First-principles data

crystal; symmetry; system; expt.; method; calculated widest gap near the Fermi level [eV]; calculated gap between filled and empty levels [eV]
rhombohedral F6 Rb3 Sb1; #146; -; -; DFT (r2SCAN); 4.792; 4.792
K2NiF4-type Ca2SiO4; -; point defect Pd_Si, 1 in every 5 substituted; -; DD-r2SCANH; 4.873; 4.873
monoclinic Al2 S3; #12; point defect Al_S⁰ (site 3 of 3), periodic cell with 60 atoms; undoped Al2 S3 (P61): band gap 4.1 eV; DFT (r2SCAN); 0.584; 0.584
rhombohedral Au1 Ba2 P1; #166; -; -; hybrid DFT (HSE06); 1.200; 1.200